| Crystal | Case | Theory | Remark | Energy change on moving the solute from a substitutional site in bulk RhAl to the segregation site [eV] |
|---|---|---|---|---|
| titanium atom replacing rhodium at the Σ3 [1-10](112) symmetric tilt grain boundary in RhAl of CsCl type | solute swapped for a Rh atom 1.4 Å from the plane of the boundary, one per 0.87 nm² of boundary area | r2SCAN | not checked against measurements | -0.68 |